DFT results

At the DFT (PBEsol) level, B$_{2}$AsSb (#160) shows a hole effective mass (harmonic mean over directions) of 0.222 m0, a G$_{H}$ of 101.2 GPa, an isotropic Young's modulus in the Voigt–Reuss–Hill (VRH) scheme of 236.5 GPa, an elastic stiffness coefficient c$_{11}$ of 261.5 GPa and an elastic stiffness coefficient c$_{12}$ of 51.26 GPa. At the DFT (r2SCAN) level, B4 zinc(II) oxide (under an applied pressure of 5 GPa) shows a hole effective mass (harmonic mean over directions) of 0.570 m0. When ZnO (wurtzite, P63mc) at ambient pressure is measured, the hole mass is 0.59 m_e. According to rSCAN, ScInN$_{2}$ (#115) ((001) in-plane biaxial strain of +0.5%) has a hole effective mass (harmonic mean over directions) of 1.152 m0, a strain energy E$_{s}$ of 0.053 meV atom⁻¹ and an average in-plane stress (σ$_{xx}$ + σ$_{yy}$)/2 (tensile > 0) of 0.748 GPa. According to DFT (r2SCAN), AlBN$_{2}$ (#115) (remark: doubtful) has a hole effective mass (harmonic mean over directions) of 0.710 m0. At the DFT (PBEsol) level, Na$_{5}$LiS$_{3}$ (#44) (remark: doubtful) shows a hole effective mass (harmonic mean over directions) of 0.929 m0. At the DFT (r2SCAN) level, Li8Te3O (Pm-3m) shows a hole effective mass (harmonic mean over directions) of 0.654 m0. According to DFT (PBE), ScAlN$_{2}$ (#123) (+2.4% [110] uniaxial strain) has a hole effective mass (harmonic mean over directions) of 0.298 m0, a strain energy E$_{s}$ of 5.237 meV atom⁻¹ and an axial stress under uniaxial loading (tensile positive) of 6.778 GPa. At the LDA (VWN) level, MgGeO2 (R-3m) shows a hole effective mass (harmonic mean over directions) of 0.511 m0. According to PBE+SOC, NaCl-type strontium sulphide ([001]–[110] shear strain: +1.5%) has a hole effective mass (harmonic mean over directions) of 0.540 m0. According to optB88-vdW, BN (P-6m2) (-3% biaxial strain in the (0001) plane) (remark: doubtful) has a hole effective mass (harmonic mean over directions) of 0.890 m0. According to DFT (LDA), CdZnS2 (P-4m2) has a hole effective mass (harmonic mean over directions) of 0.285 m0. At the DFT (PBEsol) level, LaScInN3 (I4mm) (remark: doubtful: the gap is so narrow that the bands may be inverted) shows a hole effective mass (harmonic mean over directions) of 0.446 m0. At the WC level, K2SrC2O6 (R-3m) shows a hole effective mass (harmonic mean over directions) of 2.551 m0. According to DFT (PBEsol), T2-MgAl2C2 (P-3m1) has a hole effective mass (harmonic mean over directions) of 0.608 m0. At the PBE+D4 level, B3 beryllium sulphide (under an applied pressure of 3 GPa) shows a hole effective mass (harmonic mean over directions) of 0.454 m0. At the PBE+SOC level, cubic cadmium(II) telluride ((001) in-plane biaxial strain of +1%) shows a hole effective mass (harmonic mean over directions) of 0.100 m0. Experimentally, unstrained CdTe (zincblende, F-43m) has a hole mass of 0.63 m_e (300 K).